formula	space group	method	theoretical smallest direct gap [eV]
AuAgCl2	R3m	HSE06@PBE	1.119